Simulation summary

Within PET-OMAD-S (machine-learned potential), NaYSe2 in R-3m (-2.4% biaxial strain in the (0001) plane) is found to have a mean atomic volume of 24.2 Å³ per atom.